| crystal | system | functional | remark | switching barrier [meV per formula unit] |
|---|---|---|---|---|
| Ba,Nb-codoped polar orthorhombic HfO₂ (Pca2₁) with 3.12% Ba and 6.25% Nb on the cation sites | zero stress, one Hf₂₉Nb₂BaO₆₄ SQS supercell, best unconstrained minimum-energy path found for switching 32 f.u. | r²SCAN+rVV10 | not checked against measurements; the saddle is unconfirmed | 55.3 |
| wurtzite ZnO with Na on 8.33% of the cation sites and Al on 8.33% of the cation sites | stress-free, one quasi-random Zn40Na4Al4O48 cell, lowest unconstrained path found for polarization reversal in 48 formula units | r²SCAN+rVV10 | not checked against measurements | 52.9 |